First-principles data

Formula	Symmetry	System	Theory	Remark	Huang Rhys factor (charge 0, from the geometry of charge -1)	Effective phonon energy (charge 0, along the 0/-1 configuration coordinate) [meV]	Huang Rhys factor (charge -1, from the geometry of charge 0)	Effective phonon energy (charge -1, along the 0/-1 configuration coordinate) [meV]	Emission width at 0 K (hole capture at charge -1) [eV]
alpha-quartz silicon(IV) oxide	No. 154	point defect B_i, spin state with total moment 1 μB for defect charge 0 and 0 μB for defect charge -1, metastable form of the defect at charge -1	DD-r2SCAN	one charge is never the lowest (negative U); a lower electronic state was found; one vibration describes it poorly; such values missed their lab check	100	24	51	38	0.67